Relaxed structures from a DFT study of Si on Al's site at the Sb core of the 30° Shockley partial in AlSb (F-43m)

They can include metastable forms and reference structures, such as a clean host or a free molecule. Learned potentials proposed many of the starting structures, and made any amorphous part.

The defect in the dipole's cell (Al287Sb288Si, charge -3), relaxed in r2SCAN:
576
Lattice="23.3494 -21.4254 1.0394 22.1577 21.4254 -0.9375 0 0 17.4789" pbc="T T T"
Sb 13.615 10.237 -0.38
Al 31.308 11.172 -0.354
Al 13.61 7.537 -0.315
Sb 28.805 10.24 -0.259
Al 16.155 11.125 -0.254
Sb 18.741 6.676 -0.2
Sb 26.324 6.671 -0.183
Al 21.267 7.557 -0.172
Al 28.837 7.569 -0.248
Sb 21.236 10.231 -0.191
Al 23.76 11.12 -0.193
Sb 16.178 13.808 -0.231
Sb 23.757 13.79 -0.16
Al 18.718 14.694 -0.16
Al 26.276 14.691 -0.206
Sb 23.886 3.1 -0.089
Al 18.806 3.999 -0.125
Al 26.395 3.998 -0.119
Sb 18.777 17.37 -0.07
Sb 26.299 17.352 -0.134
Al 16.442 0.44 0.03
Al 24.014 0.425 0.037
Al 21.318 18.274 -0.05
Sb 13.946 -0.455 0.105
Al 14.077 -3.124 0.232
Al 29.267 -3.13 0.259
Sb 31.911 -7.581 0.443
Al 11.635 -6.676 0.419
Sb 11.58 -4.011 0.364
Sb 34.458 -3.917 0.42
Al 34.44 -6.624 0.536
Sb 9.137 -7.603 0.611
Al 6.634 -3.101 0.705
Al 37.018 -3.066 0.909
Al 4.357 0.367 0.976
Sb 44.855 -0.47 1.167
Al 42.373 0.446 1.23
Sb 6.795 -0.523 1.252
Sb 37.182 -0.403 1.36
Sb 4.646 3.044 1.374
Al 7.26 3.759 1.601
Al 37.582 4.089 1.612
Sb 7.293 6.51 1.638
Sb 37.623 6.753 1.645
Sb 35.075 3.261 1.804
Al 9.807 7.499 1.752
Al 32.594 7.633 1.789
Sb 32.574 10.29 1.805
Al 12.343 11.154 1.779
Sb 12.453 3.042 1.898
Sb 14.922 6.67 1.892
Sb 30.103 6.682 1.928
Sb 17.435 10.241 1.943
Al 27.541 11.126 1.935
Al 14.966 3.984 1.981
Al 30.165 4.007 1.999
Sb 22.541 6.668 2.019
Al 17.453 7.561 1.971
Al 25.059 7.558 2.003
Sb 25.023 10.229 1.987
Al 19.968 11.127 1.992
Sb 19.978 13.804 2.026
Sb 27.529 13.789 1.962
Al 22.509 14.696 2.036
Sb 10.116 -0.505 2.094
Sb 32.736 -0.459 2.117
Sb 20.094 3.11 2.076
Sb 27.661 3.103 2.069
Al 22.611 3.994 2.084
Sb 22.554 17.37 2.124
Al 25.083 18.278 2.077
Sb 17.735 -0.45 2.223
Sb 25.306 -0.473 2.223
Al 20.236 0.438 2.214
Al 27.813 0.429 2.183
Al 12.619 0.366 2.292
Sb 20.404 -18.299 2.4
Al 22.937 -17.406 2.379
Sb 15.353 -4.017 2.42
Sb 22.929 -4.026 2.372
Al 17.856 -3.123 2.363
Al 25.451 -3.146 2.387
Sb 23.003 -14.727 2.458
Al 17.981 -13.801 2.502
Al 25.539 -13.848 2.489
Sb 25.557 -11.167 2.506
Sb 17.98 -11.131 2.518
Al 20.501 -10.253 2.485
Sb 20.471 -7.579 2.454
Sb 28.079 -7.614 2.525
Al 15.412 -6.685 2.499
Al 22.994 -6.701 2.454
Sb 30.562 -4.025 2.488
Al 33.086 -3.084 2.536
Al 28.097 -10.299 2.581
Al 12.932 -10.246 2.611
Sb 12.904 -7.582 2.587
Al 30.607 -6.706 2.601
Al 10.348 -3.108 2.585
Al 35.047 0.721 2.613
Sb 33.169 -11.216 2.724
Sb 35.711 -7.569 2.752
Al 7.884 -6.732 2.821
Sb 7.875 -4.088 2.841
Al 38.259 -6.706 2.983
Sb 38.314 -4.025 3.069
Al 40.878 -3.146 3.164
Sb 3.054 -0.465 3.16
Al 0.577 0.442 3.285
Sb 41.13 -0.475 3.398
Al 38.64 0.401 3.5
Sb 38.805 3.104 3.746
Al 36.366 7.647 3.841
Sb 8.657 2.938 3.907
Al 11.175 3.933 4.049
Al 33.873 4.189 3.999
Sb 11.108 6.63 3.969
Sb 33.835 6.828 3.983
Sb 13.623 10.254 3.99
Al 31.316 11.149 4.015
Al 13.635 7.559 4.055
Al 28.841 7.573 4.119
Sb 28.805 10.24 4.11
Al 16.16 11.139 4.117
Sb 16.174 13.823 4.142
Sb 16.284 3.115 4.197
Sb 31.432 3.108 4.171
Al 18.806 4.001 4.243
Al 26.393 3.994 4.248
Sb 18.742 6.678 4.169
Sb 26.329 6.668 4.185
Al 21.268 7.561 4.197
Sb 21.241 10.236 4.178
Al 23.766 11.129 4.177
Sb 23.769 13.802 4.209
Al 18.716 14.7 4.215
Al 26.294 14.701 4.163
Sb 26.324 17.373 4.236
Si 9.055 0.318 4.313
Al 31.52 0.41 4.326
Sb 23.885 3.099 4.279
Sb 18.766 17.376 4.311
Al 21.307 18.278 4.324
Sb 21.521 -0.459 4.407
Sb 29.023 -0.47 4.412
Al 16.473 0.443 4.398
Al 24.029 0.426 4.394
Al 21.648 -3.131 4.541
Sb 13.99 -0.469 4.452
Sb 24.182 -18.305 4.56
Al 19.154 -17.402 4.602
Al 26.74 -17.425 4.578
Al 19.2 -6.686 4.634
Sb 19.135 -4.015 4.554
Sb 26.734 -4.046 4.597
Al 14.096 -3.137 4.612
Al 29.255 -3.134 4.637
Sb 19.222 -14.721 4.672
Sb 26.802 -14.742 4.675
Al 21.747 -13.835 4.65
Sb 21.759 -11.155 4.67
Al 24.288 -10.277 4.687
Al 16.717 -10.238 4.708
Sb 16.686 -7.571 4.68
Sb 24.265 -7.599 4.651
Al 26.797 -6.726 4.695
Sb 11.611 -4.063 4.731
Al 29.36 -13.902 4.796
Sb 29.378 -11.203 4.778
Sb 14.2 -11.117 4.786
Sb 31.916 -7.581 4.81
Al 11.647 -6.719 4.792
Sb 34.475 -3.917 4.785
Al 31.909 -10.283 4.883
Al 34.447 -6.626 4.901
Sb 9.141 -7.621 4.98
Al 6.698 -3.17 5.074
Al 35.104 0.722 5.228
Al 37.057 -3.102 5.258
Al 4.366 0.479 5.311
Sb 6.843 -0.49 5.44
Sb 44.809 -0.465 5.554
Al 42.317 0.446 5.634
Sb 37.414 -0.472 5.711
Sb 4.672 3.128 5.725
Al 37.607 4.093 5.945
Al 7.264 3.934 5.982
Sb 7.28 6.63 5.963
Sb 37.631 6.756 6.002
Sb 35.118 3.239 6.127
Al 9.82 7.523 6.128
Al 32.588 7.643 6.196
Sb 32.573 10.297 6.195
Al 12.348 11.164 6.152
Sb 12.489 3.101 6.29
Al 30.155 4.012 6.337
Sb 14.933 6.689 6.267
Sb 30.098 6.687 6.299
Al 17.463 7.571 6.342
Sb 17.441 10.248 6.31
Al 27.544 11.129 6.306
Sb 27.531 13.795 6.336
Sb 20.096 3.112 6.445
Sb 27.653 3.103 6.439
Al 15.006 4.01 6.365
Sb 22.543 6.669 6.387
Al 25.062 7.56 6.369
Sb 25.026 10.232 6.357
Al 19.973 11.129 6.361
Sb 19.985 13.804 6.392
Al 22.515 14.699 6.404
Al 25.093 18.283 6.445
Sb 32.955 -0.397 6.471
Al 22.613 3.994 6.455
Sb 22.563 17.373 6.484
Sb 17.755 -0.451 6.593
Sb 25.275 -0.475 6.606
Sb 10.253 -0.443 6.593
Al 20.253 0.439 6.582
Al 27.771 0.429 6.58
Al 12.75 0.452 6.617
Sb 22.923 -4.027 6.743
Al 17.866 -3.123 6.733
Sb 20.394 -18.3 6.775
Al 22.932 -17.408 6.756
Sb 23.004 -14.728 6.831
Sb 20.468 -7.578 6.825
Al 22.99 -6.701 6.824
Sb 15.368 -4.024 6.795
Al 25.444 -3.147 6.758
Al 25.544 -13.853 6.864
Al 17.986 -13.798 6.867
Sb 25.562 -11.169 6.878
Sb 17.98 -11.128 6.887
Al 20.5 -10.251 6.854
Sb 28.091 -7.616 6.896
Al 15.419 -6.691 6.87
Sb 30.587 -4.005 6.852
Al 10.338 -3.146 6.891
Al 33.116 -3.049 6.892
Al 12.936 -10.255 6.988
Al 28.106 -10.308 6.954
Sb 12.914 -7.596 6.966
Al 30.619 -6.692 6.967
Sb 33.176 -11.199 7.096
Sb 35.71 -7.561 7.125
Al 7.888 -6.729 7.185
Sb 7.869 -4.077 7.253
Al 38.256 -6.699 7.365
Sb 38.297 -4.016 7.466
Al 40.858 -3.134 7.545
Sb 3.115 -0.461 7.495
Al 0.627 0.442 7.614
Sb 41.037 -0.455 7.812
Al 8.017 0.325 7.847
Al 38.539 0.482 7.955
Sb 38.785 3.159 8.129
Sb 8.513 2.995 8.168
Al 36.371 7.622 8.209
Al 33.87 4.062 8.342
Sb 11.087 6.591 8.342
Sb 33.86 6.732 8.341
Al 11.09 3.873 8.422
Al 13.614 7.542 8.429
Sb 13.618 10.242 8.36
Al 31.307 11.177 8.386
Sb 31.395 3.132 8.53
Sb 18.745 6.679 8.54
Al 28.837 7.57 8.491
Sb 21.238 10.234 8.549
Sb 28.805 10.241 8.481
Al 16.157 11.128 8.486
Al 23.762 11.123 8.547
Sb 16.18 13.811 8.508
Al 26.279 14.695 8.537
Al 31.6 0.467 8.614
Sb 16.296 3.116 8.576
Al 18.813 4.003 8.617
Al 26.396 3.999 8.62
Sb 26.325 6.671 8.557
Al 21.27 7.56 8.567
Sb 23.759 13.793 8.581
Al 18.721 14.696 8.579
Sb 26.303 17.355 8.61
Sb 29.094 -0.461 8.747
Sb 23.886 3.1 8.651
Sb 18.78 17.372 8.668
Al 21.322 18.276 8.689
Sb 13.985 -0.457 8.826
Sb 21.511 -0.46 8.788
Al 16.47 0.442 8.755
Al 24.015 0.426 8.778
Sb 24.2 -18.307 8.924
Sb 19.134 -4.017 8.93
Al 21.646 -3.133 8.915
Al 19.152 -17.393 8.978
Al 26.761 -17.433 8.976
Sb 19.219 -14.713 9.043
Al 21.745 -13.83 9.02
Sb 21.76 -11.151 9.039
Sb 24.268 -7.593 9.018
Al 19.197 -6.69 9.007
Sb 26.742 -4.037 8.962
Al 14.084 -3.129 8.964
Al 29.267 -3.13 8.999
Sb 26.812 -14.748 9.051
Al 24.29 -10.272 9.054
Al 16.714 -10.247 9.08
Sb 16.683 -7.577 9.055
Al 11.644 -6.691 9.145
Al 26.8 -6.718 9.058
Sb 11.592 -4.031 9.091
Al 29.373 -13.917 9.196
Sb 29.381 -11.213 9.16
Sb 14.2 -11.138 9.159
Sb 31.912 -7.577 9.181
Sb 34.458 -3.916 9.159
Al 31.907 -10.278 9.255
Al 34.441 -6.622 9.274
Sb 9.139 -7.596 9.354
Al 6.639 -3.097 9.465
Al 37.019 -3.065 9.647
Al 4.365 0.383 9.731
Sb 44.869 -0.468 9.891
Sb 6.797 -0.518 10.008
Al 42.384 0.446 9.96
Sb 37.182 -0.402 10.099
Sb 4.657 3.061 10.117
Al 7.26 3.829 10.37
Al 37.582 4.091 10.352
Sb 7.284 6.56 10.364
Sb 37.623 6.755 10.386
Sb 35.075 3.263 10.543
Al 9.808 7.515 10.494
Al 32.594 7.634 10.528
Sb 32.574 10.291 10.543
Al 12.346 11.162 10.519
Sb 12.453 3.038 10.65
Sb 14.925 6.672 10.633
Sb 10.196 -0.534 10.717
Al 14.961 3.985 10.724
Al 30.164 4.006 10.739
Sb 30.103 6.682 10.668
Al 17.454 7.562 10.711
Al 25.059 7.559 10.743
Sb 17.436 10.243 10.682
Sb 25.024 10.23 10.727
Al 19.968 11.127 10.731
Al 27.542 11.129 10.675
Sb 27.533 13.792 10.703
Sb 20.095 3.11 10.819
Sb 27.661 3.102 10.809
Al 22.611 3.994 10.825
Sb 22.541 6.668 10.759
Sb 19.978 13.804 10.766
Al 22.508 14.697 10.776
Al 25.081 18.282 10.821
Sb 32.736 -0.458 10.856
Al 27.811 0.428 10.924
Sb 22.552 17.37 10.864
Sb 25.304 -0.473 10.965
Sb 17.734 -0.449 10.966
Al 12.643 0.351 11
Al 20.235 0.437 10.955
Sb 20.407 -18.299 11.137
Al 22.94 -17.407 11.118
Sb 22.928 -4.026 11.113
Al 17.853 -3.121 11.101
Al 25.451 -3.148 11.127
Sb 23.006 -14.727 11.196
Al 17.981 -13.8 11.242
Al 25.543 -13.848 11.229
Sb 25.558 -11.167 11.245
Al 20.501 -10.252 11.226
Sb 20.47 -7.578 11.196
Al 15.411 -6.683 11.237
Al 22.993 -6.701 11.195
Sb 15.351 -4.014 11.159
Sb 30.562 -4.024 11.227
Sb 17.98 -11.129 11.26
Al 28.097 -10.298 11.319
Al 12.933 -10.247 11.349
Sb 12.905 -7.585 11.323
Sb 28.08 -7.613 11.264
Al 30.607 -6.704 11.34
Al 10.359 -3.097 11.3
Al 33.086 -3.083 11.275
Al 35.047 0.723 11.351
Sb 33.172 -11.204 11.462
Sb 35.713 -7.563 11.49
Al 7.885 -6.714 11.564
Sb 7.88 -4.072 11.601
Al 38.261 -6.703 11.722
Sb 38.316 -4.022 11.807
Al 40.88 -3.144 11.902
Sb 3.047 -0.462 11.905
Al 0.572 0.442 12.021
Sb 41.135 -0.473 12.129
Al 38.644 0.402 12.235
Sb 38.806 3.105 12.484
Sb 8.617 2.989 12.604
Al 36.365 7.652 12.583
Al 33.874 4.19 12.738
Sb 11.114 6.642 12.706
Sb 33.834 6.829 12.722
Sb 13.626 10.26 12.729
Al 11.128 3.946 12.776
Al 13.635 7.567 12.794
Sb 28.804 10.239 12.849
Al 31.315 11.15 12.752
Al 8.998 0.293 12.918
Sb 16.279 3.112 12.938
Sb 31.432 3.108 12.911
Sb 18.739 6.676 12.909
Sb 26.328 6.667 12.925
Al 21.265 7.558 12.937
Al 28.84 7.572 12.858
Sb 21.238 10.233 12.917
Al 16.161 11.143 12.856
Al 23.762 11.125 12.916
Sb 16.175 13.826 12.882
Sb 23.764 13.796 12.949
Al 26.286 14.696 12.902
Sb 23.884 3.098 13.019
Al 18.8 3.999 12.983
Al 26.393 3.993 12.988
Al 18.715 14.701 12.954
Sb 26.315 17.361 12.977
Al 16.458 0.439 13.139
Al 24.023 0.425 13.136
Al 31.521 0.41 13.067
Sb 18.764 17.377 13.05
Al 21.304 18.278 13.064
Sb 13.976 -0.465 13.197
Sb 21.513 -0.458 13.152
Sb 29.024 -0.47 13.152
Sb 24.18 -18.305 13.299
Al 19.156 -17.402 13.34
Al 26.739 -17.428 13.325
Sb 19.13 -4.012 13.296
Sb 26.735 -4.048 13.338
Al 14.085 -3.132 13.35
Al 21.644 -3.131 13.282
Sb 19.224 -14.721 13.411
Sb 26.803 -14.743 13.416
Al 21.75 -13.835 13.389
Sb 21.76 -11.155 13.409
Al 24.29 -10.278 13.427
Al 16.715 -10.234 13.449
Sb 16.681 -7.567 13.422
Sb 24.266 -7.599 13.391
Al 19.196 -6.684 13.375
Al 26.798 -6.728 13.436
Al 29.255 -3.135 13.377
Al 29.357 -13.889 13.54
Sb 29.377 -11.193 13.52
Sb 14.197 -11.111 13.53
Sb 31.917 -7.577 13.55
Al 11.647 -6.716 13.526
Sb 11.606 -4.067 13.461
Sb 34.477 -3.915 13.524
Al 31.909 -10.278 13.624
Al 34.448 -6.623 13.641
Sb 9.142 -7.621 13.717
Al 6.675 -3.147 13.837
Al 37.059 -3.1 13.997
Al 35.107 0.722 13.966
Al 4.332 0.456 14.087
Sb 6.775 -0.491 14.176
Sb 44.801 -0.465 14.292
Sb 37.418 -0.471 14.448
Al 42.313 0.445 14.37
Sb 4.665 3.115 14.467
Al 7.258 3.945 14.69
Al 37.608 4.093 14.684
Sb 7.272 6.638 14.709
Sb 37.631 6.757 14.741
Sb 35.119 3.239 14.866
Al 9.816 7.524 14.862
Al 32.589 7.643 14.935
Sb 32.573 10.297 14.933
Al 12.347 11.164 14.891
Sb 12.464 3.082 15.01
Sb 14.927 6.681 15.004
Sb 30.098 6.687 15.038
Sb 17.437 10.244 15.05
Al 27.541 11.126 15.045
Al 14.979 3.998 15.099
Al 30.155 4.012 15.077
Sb 22.541 6.667 15.127
Al 17.456 7.565 15.081
Al 25.059 7.557 15.109
Sb 25.023 10.228 15.096
Al 19.969 11.125 15.1
Sb 19.98 13.8 15.132
Sb 27.529 13.79 15.074
Al 22.509 14.695 15.143
Sb 32.958 -0.397 15.211
Sb 20.092 3.11 15.185
Sb 27.654 3.103 15.178
Al 22.61 3.992 15.194
Sb 22.554 17.367 15.225
Al 25.082 18.277 15.18
Sb 10.235 -0.501 15.278
Sb 25.275 -0.476 15.345
Sb 17.734 -0.45 15.342
Al 20.238 0.437 15.326
Al 27.771 0.429 15.319
Al 12.694 0.424 15.365
Sb 20.392 -18.3 15.515
Al 22.93 -17.408 15.495
Sb 15.358 -4.018 15.536
Sb 22.922 -4.027 15.482
Al 17.857 -3.121 15.475
Al 25.443 -3.148 15.497
Sb 23.005 -14.728 15.571
Al 25.547 -13.854 15.605
Al 17.986 -13.797 15.605
Sb 25.563 -11.171 15.619
Sb 17.98 -11.127 15.625
Al 20.5 -10.251 15.593
Sb 20.468 -7.578 15.563
Sb 28.093 -7.618 15.639
Al 15.413 -6.685 15.612
Al 22.989 -6.701 15.563
Sb 30.588 -4.005 15.592
Al 10.339 -3.142 15.628
Al 33.117 -3.049 15.632
Al 28.107 -10.312 15.701
Al 12.932 -10.243 15.733
Sb 12.905 -7.582 15.713
Al 30.619 -6.693 15.708
Sb 33.175 -11.198 15.836
Sb 35.71 -7.561 15.865
Al 7.885 -6.733 15.922
Sb 7.872 -4.089 15.988
Al 38.256 -6.699 16.105
Sb 38.297 -4.016 16.206
Al 40.858 -3.134 16.286
Sb 3.063 -0.469 16.251
Al 0.594 0.443 16.367
Al 7.998 0.279 16.526
Sb 41.038 -0.455 16.552
Al 38.54 0.481 16.695
Sb 8.508 2.958 16.871
Sb 38.785 3.158 16.868
Al 36.37 7.623 16.948
Al 11.075 3.863 17.14
Al 33.871 4.062 17.081
Sb 11.082 6.582 17.076
Sb 33.86 6.732 17.081
Sb 16.287 3.113 17.309
Sb 31.396 3.132 17.269
Al 31.602 0.467 17.353
Sb 21.51 -0.461 17.525
Sb 29.095 -0.461 17.485
Sb 24.193 -18.307 17.666
Al 19.152 -17.394 17.717
Al 26.757 -17.437 17.706
Al 19.196 -6.69 17.746
Sb 19.132 -4.017 17.668
Sb 26.742 -4.037 17.701
Al 21.644 -3.133 17.654
Sb 26.81 -14.753 17.795
Sb 19.219 -14.714 17.782
Al 21.745 -13.831 17.759
Sb 21.76 -11.151 17.778
Al 24.29 -10.273 17.793
Al 16.713 -10.246 17.819
Sb 16.682 -7.577 17.793
Sb 24.268 -7.594 17.757
Al 26.801 -6.718 17.799
Al 29.375 -13.933 17.948
Sb 29.382 -11.224 17.91
Sb 14.198 -11.136 17.899
Al 31.906 -10.283 17.996
